Simulation summary

At the the study of a defect (r2SCAN+rVV10, against HSE06's band edges) level, Li incorporated on the Be sublattice in monoclinic BePtBr6 (#8) shows a dopant's formation energy in mid-gap of 0.60 eV.
At the the study of a defect (r2SCAN, against HSE06's band edges, with one trapped carrier's self-interaction removed) level, Zn incorporated on the Ga sublattice in perovskite DyGaO3 shows a dopant's formation energy in mid-gap of -0.07 eV.
According to the study of a defect (r2SCAN, against HSE06's band edges), Be incorporated on the Al sublattice in orthorhombic YAl3N4 (#26) has a dopant's formation energy in mid-gap of 1.65 eV.
At the the study of a defect (r2SCAN, against HSE06's band edges) level, Be incorporated on the Al sublattice in orthorhombic YAl7N8 (#26) shows a dopant's formation energy in mid-gap of 1.03 eV.